First-principles data

tricarbonyl(1,3-cyclohexadiene)ruthenium adsorbed on amorphous SiO2 with 4.1 OH per nm², coverage 0.69 per nm², intact by ωB97M-V//r²SCAN+rVV10 (remark: the same calculation in r2SCAN+rVV10 missed its lab check; one small patch, and a learned potential made the glass; the surface is metastable, as it has a lower form) -> binding energy to the surface (negative if bound) -0.96 eV